{"formula": "amorphous SiO2 with an amorphous Al2O3 overlayer", "case": "O atom (bonded to 2 Si at 1.60 to 1.62 Å with an angle of 125°; 4.2 Å from the defect's centre; 2.8 Å into the amorphous SiO2 from the interface) at an O vacancy (charge 0; 2.9 Å into the amorphous SiO2 from the interface) in a stack", "xc": "DFT-HSE06", "remark": "one small model of the interface", "q_O (IAO, ground state) [e]": -0.92}
{"formula": "a-Al2O3 on bixbyite-type In2O3(001)", "case": "O atom (bonded to 3 Al at 1.78 to 2.06 Å; 2.2 Å from the defect's centre; 5.4 Å into the amorphous Al2O3 from the other interface) at interstitial H (charge +1; 4.2 Å into the amorphous Al2O3 from the interface) in a stack", "xc": "DFT-HSE06", "remark": "one small model of the interface; includes a wider rearrangement of the stack", "q_O (IAO, ground state) [e]": -0.90}
{"formula": "orthorhombic Hf0.5Zr0.5O2(100) on amorphous SiO2", "case": "O atom (bonded to 3 Si at 1.69 to 1.78 Å; 4.2 Å from the defect's centre; 6.3 Å into the amorphous SiO2 from the other interface) at an O vacancy (charge +2; 3.0 Å into the amorphous SiO2 from the interface) in a stack", "xc": "DFT-HSE06", "remark": "one small model of the interface; the alloy is an ordered stand-in", "q_O (IAO, ground state) [e]": -0.86}
{"formula": "Ge(001)–HfO2 interface", "case": "O atom (bonded to 2 Hf at 1.95 to 2.01 Å with an angle of 166°; 3.6 Å from the defect's centre; 2.5 Å into the amorphous HfO2 from the interface) at a Ge dangling bond (backed by two Ge and one O) with added Cl (charge 0; 0.1 Å into the amorphous HfO2 from the interface) in a stack", "xc": "DFT-HSE06", "remark": "one small model of the interface", "q_O (IAO, ground state) [e]": -0.80}
{"formula": "amorphous In2O3 with an amorphous HfO2 overlayer", "case": "O atom (bonded to 1 N at 1.24 Å and 2 Hf at 2.23 to 2.66 Å; bonded to the added N; 0.6 Å into the amorphous In2O3 from the interface) at an O vacancy with added N (charge +5; 1.6 Å into the amorphous In2O3 from the interface) in a stack", "xc": "DFT-HSE06", "remark": "one small model of the interface; includes a wider rearrangement of the stack; atoms move off their sites", "q_O (IAO, ground state) [e]": -0.36}